## AlN, Mg–Mg defect pair (MgAl–MgAl), charge 0, spin 1, about Cs symmetry, nucleus: Al with 4 N at 1.89 to 1.90 Å, 5.76 Å from the atom with the most spin
HSE06 results
remark: the isotropic part lacks core polarization
isotropic hyperfine parameter a for ²⁷Al: 4.29 MHz
²⁷Al dipolar hyperfine coupling b (A_∥ = a_iso + 2b): 0.26 MHz

## alpha-Al2O3 (R-3c), vacancy–Zn defect pair (VAl–ZnAl), charge -2, spin 1, about C1 symmetry, nucleus: Al with 6 O at 1.83 to 1.99 Å, 1.92 Å from the atom with the most spin
PBEsol on HSE06 geometries results
remark: the isotropic part lacks core polarization
isotropic hyperfine parameter a for ²⁷Al: -8.70 MHz
²⁷Al dipolar hyperfine coupling b (A_∥ = a_iso + 2b): 0.45 MHz